Simulation summary

[PBEsol] TaVRe (#74): d_max from Re to its first coordination shell = 2.573 Å
[PBE] YReRu₂Si₂ (#65): d_max from Re to its first coordination shell = 2.717 Å
[PBEsol] Re₃Co₅ (#25), -2.4% biaxial strain in the (010) plane: d_max from Re to its first coordination shell = 2.694 Å, perpendicular strain ε⊥ along the (010) normal = 1.750 %
[r2SCAN] Re3B (Cmcm): d_max from Re to its first coordination shell = 2.243 Å
[PBEsol] Re2RuPtSi2 (Pmn21), +1.6% biaxial strain in the (010) plane: d_max from Re to its first coordination shell = 2.573 Å
[LDA] ReBiO₄ (#63), -3% uniaxial strain along [001]: d_max from Re to its first coordination shell = 2.002 Å, average Poisson strain = 0.772 %
[PBE+D3(BJ)] Re₃S₄Cl (#2): d_max from Re to its first coordination shell = 2.651 Å
[PBE+D3(BJ)] TiMo₂ReS₈ (#25), +0.5% biaxial strain in the (010) plane: d_max from Re to its first coordination shell = 2.393 Å, perpendicular strain ε⊥ along the (010) normal = -0.053 %
[r2SCAN] MoReS₂Te₂ (#44), +1% biaxial strain in the (010) plane: d_max from Re to its first coordination shell = 2.353 Å, perpendicular strain ε⊥ along the (010) normal = -0.878 %
[PBE+D3(BJ)] Mo₃ReS₈ (#44), -1.5% biaxial strain in the (010) plane: d_max from Re to its first coordination shell = 2.399 Å, perpendicular strain ε⊥ along the (010) normal = 0.667 %
[rev-vdW-DF2] NbW2ReS8 (Pmm2), +0.8% uniaxial strain along [001]: d_max from Re to its first coordination shell = 2.404 Å, average Poisson strain = -0.160 %
[PBE] ReAl6 (Cmcm): d_max from Re to its first coordination shell = 2.671 Å
[rev-vdW-DF2] MoReSn₂S₈ (#25): d_max from Re to its first coordination shell = 2.412 Å
[PBEsol] W₃Re (#71): d_max from Re to its first coordination shell = 2.736 Å
[rev-vdW-DF2] SnReSe₄ (#10), at 1 GPa: d_max from Re to its first coordination shell = 2.541 Å, volumetric change = -3.405 %
[r2SCAN] TaReSi (#46) (remark: doubtful: a label or description may not fit the structure that was computed): d_max from Re to its first coordination shell = 3.039 Å
[PBE+D3(BJ)] W2Re2S4TeSe3 (Pm), at 2 GPa: d_max from Re to its first coordination shell = 2.946 Å, volumetric change = -3.393 %